First-principles data

Hf4Fe3Rh (space group P4/mmm, No. 123) / HSE12s / average DOS within approximately ±0.2 eV of the Fermi level: 0.449 states/eV per atom / largest local spin magnetic moment μ_spin: 2.963 μ_B
ordered Ga0.8Al0.2P (space group R3m, No. 160) / DFT-PBEsol / theoretical band gap: 1.44 eV
LiNi2 (space group Imma, No. 74) / PBEsol+DMFT / theoretical band gap: 0.00 eV
PdAuCu3 (space group C2/c, No. 15) / r2SCAN+rVV10 / average volume per atom: 13.2 Å^3/atom
Ir3Co (space group I4/mmm, No. 139), -1% uniaxial strain parallel to [001] / DFT-PBEsol (remark: doubtful) / MAE (positive for easy axis): -0.435 meV per atom / magneto-crystalline anisotropy energy (MAE) per volume (positive values favour an easy axis): -5.303 MJ/m³
SrMg2Ag2 (space group I4/mmm, No. 139), using the SrMg2Zn2 cell parameters / DFT-PBEsol / mean nearest-neighbour distance: 2.864 Å / mean distance between the silver site and the 5 closest atoms: 2.748 Å
Cd2Hg2SSe3 (space group P3m1, No. 156) / PET-OMAD-S (machine-learned potential) / second-order elastic constant C44: 12.31 GPa / Hill-averaged Poisson ratio: 0.377 / longitudinal sound velocity v_l (polycrystalline): 3.246 km/s / polycrystalline transverse sound velocity: 1.445 km/s / Debye temperature derived from elastic moduli: 160.6 K
CdGa4Sb4Se (space group R3m, No. 160), -0.8% biaxial strain parallel to (0001) / PET-MAD-S 1.6 (machine-learned potential) / average volume per atom: 28.6 Å^3/atom
Hf2OsIn (space group P4/mmm, No. 123) / PET-OMat-S (machine-learned potential) / incompressibility: 125 GPa
triclinic CuWO4 (space group P-1), +2.4% biaxial strain in the (001) plane / DFT-r2SCAN / maximum distance from W to its first-shell neighbors: 2.203 Å / (001) out-of-plane strain: -2.262 %
BaPbCl4 (space group P4/mmm, No. 123) / GAM / hole eff. mass (directional harmonic avg.): 1.773 mₑ / second-order elastic constant C11: 47.29 GPa / second-order elastic constant C12: 31.05 GPa / second-order elastic constant C13: 20.68 GPa / second-order elastic constant C33: 59.06 GPa
Sc3GeN2 (space group P63/mmc), at 6 GPa / DFT-HSE06 / theoretical band gap: 0.00 eV